Simulation summary

Q: What does r2SCAN+rVV10 give for the (110) surface of nickel(II) molybdate (Cmcm) (9.4 Å thick film) (remark: doubtful)?
A: The conduction band minimum below the vacuum level is 4.26 eV.

Q: What does N12 give for a sheet of Sn4GeS5Se5 (remark: doubtful)?
A: The conduction band minimum below the vacuum level is 5.43 eV.

Task: estimate the HSE06 result for a sheet of Pt3TeS2Se3 (remark: doubtful).
Answer: conduction band minimum below the vacuum level 3.96 eV

Task: estimate the HSE06 result for the (10-10) surface of CdGa2HfO6 (P-3m1) (11.9 Å thick film).
Answer: conduction band minimum below the vacuum level 3.71 eV

Task: estimate the r2SCAN+rVV10 result for the (11-20) surface of PbSnSSe (R3m) (6.3 Å film) (remark: doubtful: the cells may differ in a second way, such as a distortion that only some of them made, so their differences needn't come from the stated change).
Answer: conduction band minimum below the vacuum level 3.91 eV

Q: What does optPBE-vdW give for the (110) surface of InGaAsSb (P2221) (17.3 Å thick film)?
A: The conduction band minimum below the vacuum level is 4.44 eV.

Q: What does r2SCAN give for the (100) surface of Ag2GeS2Se (Cmc21) (17.7 Å thick film)?
A: The conduction band minimum below the vacuum level is 4.48 eV.

Task: estimate the r2SCAN result for the (110) surface of ytterbium vanadate (I41/amd) (7.4 Å thick film) (remark: doubtful; 4f levels left out).
Answer: conduction band minimum below the vacuum level 4.91 eV